First-principles data

G0W0@ωB97X-D3(BJ)//ωB97X-D3(BJ) gives gaseous MoF6 (name: molybdenum hexafluoride) (remark: not checked against measurements) a negative of the energy of occupied level 7 relative to vacuum, counted from the highest, degenerate levels grouped of 37.0 eV and a negative of the energy of occupied level 8 relative to vacuum, counted from the highest, degenerate levels grouped of 38.0 eV.
DLPNO-CCSD(T)/CBS//B3LYP-D4 plus ωB97M-V/SMD solvation predicts that the formation of SiF(OH)₂(OCH₃) and H₂SO₄ from SiF(OH)₂(CH₃) and S(O)₂(OH)(OOH) in aqueous solution (purely implicit solvation in pure water, undissociated molecules at 1 M) (remark: checked against only a few measurements) has a Gibbs free energy change for the reaction at 25 °C of -351.3 kJ/mol.
LDA gives polar orthorhombic (Pca21) HfO2 with Tm on 12.5% of the cation sites and compensating vacancies on 3.12% of the O sites (stress-free, one quasi-random Hf28Tm4O62 cell, uniform polarization reversal with the polar and spacer layers swapping roles) (remark: the same calculation in r2SCAN+rVV10 missed its lab check; real films switch at far lower fields) a forward intrinsic coercive field (maximum-slope estimate from the switching path) of 8.0 MV/cm and a backward-switching intrinsic E_c, from the steepest gradient of the energy–polarization path of 3.9 MV/cm.
PBEsol predicts that the band of the antisymmetric Si-O stretch of O bonded to two Si (one mode per cell) at the reacting site before the step O-SiMe3* + HfCl4 → O-HfCl3* + SiMe3Cl (earlier: SiMe3(NMe2) binds at O-H and loses NMe2 as HNMe2) on α-cristobalite SiO₂(101) with a single-silanol density of 4.9 nm⁻² (cell area 1.6 nm²) (remark: such values missed their lab check in r2SCAN+rVV10) has a harmonic frequency ω of 1056 cm^-1.
LAK on r2SCAN geometries gives an H atom (of a hydroxyl; nearest O at 0.973 and 2.21 Å; its O has Zn at 2.06 Å (which has 4 O), Zn at 2.15 Å (4 O), In at 2.25 Å (6 O)) at interstitial H (charge +1; as a hydroxyl; nearest metals Zn at 2.4 Å, Zn at 2.5 Å, In at 2.6 Å, Ga at 2.6 Å and Ga at 2.8 Å) in non-crystalline In–Ga–Zn oxide with [In]:[Ga]:[Zn] = 4:1:1 (remark: such values missed their lab check, which had only other elements; a learned potential made the glass) a C_Q (e²qQ/h) of ²H of 0.279 MHz and an asymmetry η_Q of the quadrupole coupling tensor of 0.02.
RPBE//r2SCAN+rVV10 predicts that a neutral Al atom on Si's site in hydrogen-covered Si(001) with a (2×1) reconstruction (2.36 nm² supercell) (remark: r2SCAN+rVV10 missed its lab check; a state is metallic, and so sensitive to the k-mesh) has a segregation energy from the ninth atomic layer to the top atomic layer (negative if favourable) of -0.10 eV, an E_seg from layer 9 to layer 2, negative if favourable of 0.00 eV, an E_seg from layer 9 to layer 3 between dimer rows, negative if favourable of -0.27 eV, a ΔE_seg, 9th-to-3rd-layer under-row site, negative = favorable of 0.18 eV, a segregation energy, ninth to fourth atomic layer between the dimer rows, negative values favorable of -0.12 eV and an E_seg (9th → 4th atomic layer, beneath a dimer row), negative when favorable of 0.18 eV.
rev-vdW-DF2 predicts that CH₂CHC* → CHCHC* + H*, Al/Cu-terminated θ-CuAl₂(101) (remark: this method missed its lab check; the surface itself rearranges) has a reaction barrier measured from the adsorbed reactant of 1.17 eV.
HISS gives a nearest-neighbor Si_{Ga}–N_{O} pair in monoclinic InGaZnO₄ (P2/m) (no cation disorder, O site with first shell of 2 Ga + 2 Zn at mean distance 2.03 Å, net spin moment 1 μB in charge state +3 and 0 μB in charge state +2) (remark: the pair isn't bound at some charges; such barriers missed their lab check, and real ones can be far lower) a classical barrier to electron trapping by the defect in charge state +3, from configuration-coordinate curves of 0.15 eV, a non-radiative electron-capture barrier by Marcus theory, starting from charge state +3 of 0.12 eV, a classical hole trapping barrier from configuration-coordinate potential energy curves, defect charge +2 before capture of 0.05 eV and an activation barrier for capture of a hole at charge +2, Marcus model of 0.04 eV.
r2SCAN+rVV10 predicts that (Be, O)-codoped zb-Al₀.₇₅Sc₀.₂₅N (Be on 2.08% of cation sites, O on 2.08% of anion sites) (relaxed lattice parameters and positions (zero stress), one Al₃₅Sc₁₂BeN₄₇O SQS, no configurational averaging) has a crystal volume per cation-sublattice site of 22.53 Å3.
PBE0-D3(BJ)/SMD//B3LYP-D4 predicts that the aqueous cleavage of the Si-O bond of Si(OH)3-OGe(OH)3 (a cluster model of SiGe's oxide) by OH⁻ with N(CH3)4⁺ (3 further explicit waters, etchant at 1 mol/L, its parts already together, associative path) (remark: this method missed its lab check) has a G(reactant complex) − G(separated reactants) at 25 °C of -31.7 kJ/mol, a Gibbs energy of activation for TS1 measured from the separated reactants (Si-O formation and H transfer, 25 °C) of 17.1 kJ/mol, a relative Gibbs energy of the intermediate adduct (25 °C, separated reactants taken as zero) of -0.6 kJ/mol, a Gibbs free energy of TS2 (Si–O bond cleavage) relative to the separated reactants at 25 °C of 13.6 kJ/mol and a Gibbs energy ΔG of the post-reactive complex relative to the reactants at infinite separation (25 °C) of -20.7 kJ/mol.
HSE06 gives Cu interstitial near the amorphous HfO₂/amorphous In₃GaZn₂O₈ interface (in amorphous In₃GaZn₂O₈, 0.5 Å from interface 2, coordinated by 4 O and 1 Zn in charge state +3 and by 2 O and 1 Zn in charge state +1) (remark: one site in one model; one charge is only metastable; the glass itself may hold the carrier; includes a wider rearrangement of the stack) a (+2/+1) charge transition level above the a-In₃GaZn₂O₈ VBM of 2.29 eV, a CTL (+2/+1) depth below the a-In₃GaZn₂O₈ CBM of -0.02 eV, a (+2/+1) charge transition level above the a-HfO₂ VBM of 2.27 eV and a CTL (+2/+1) depth below the a-HfO₂ CBM of 3.28 eV.
G0W0 from r2SCAN + r2SCAN relaxation energies gives vanadium (V, which isn't a vacancy) on Al's site in GaAl7N8 (Cm) (an ordered alloy, on the 4b site with 4 N neighbours at a mean 1.89 Å) (remark: less sure for a partly filled d or f shell; the host's gap may be too narrow; not converged with the cell's size; not checked against measurements) a double donor level (2+/+) above E_v of 1.84 eV.
DD-PBE0 on HSE06 geometries predicts that a nearest-neighbor Ca_{Al}–C_{O} pair in α-Al₂O₃ (R-3c) (charge -1, spin 1, about C1 symmetry, nucleus: Al with 5 O at 1.87 to 2.03 Å and 1 C at 1.91 Å, 1.91 Å from the atom with the most spin) has a ²⁷Al C_Q of -13.5 MHz and a Voronoi atomic spin population ρ of 0.009 electrons.
HSE06-D3(BJ) predicts that the band of the bend of NH bonded to Ru and Si (mixed with the bend of CH bonded to two C and Ru; the higher in wavenumber of 2 such; one mode per cell) at the reacting site after the step N-H* + RuCp2 → N-Ru(C5H5)* + CpH on β-Si₃N₄(0001) surface terminated with 6.0 NH₂ and 6.0 NH per nm² (cell area 1.5 nm²) (remark: not checked against measurements; the product may have lower forms) has an IR band intensity per simulation cell (electric field along the surface normal) of 50 km/mol.
PBEsol predicts that a nearest-neighbor V_{Al}–Zn_{Al} pair in AlAs (at the global minimum of its migration energy profile) (remark: the pair may not be bound; a rival form or path lies close; not checked against measurements) has a relaxation volume of the defect with charge -4, electron chemical potential at the VBM of -13.1 Å3 and a defect relaxation volume in charge state -4 at E_F = E_CBM of 1.8 Å3.
LAK on r2SCAN geometries predicts that a Zn atom (bonded to 4 O at 1.91 to 2.50 Å) in amorphous In-Ga-Zn oxide (In:Ga:Zn = 1:3:6) (defect-free, quenched sample 6) (remark: such values missed their lab check; a learned potential made the glass) has a ⁶⁷Zn NQCC (C_Q) of 36.9 MHz.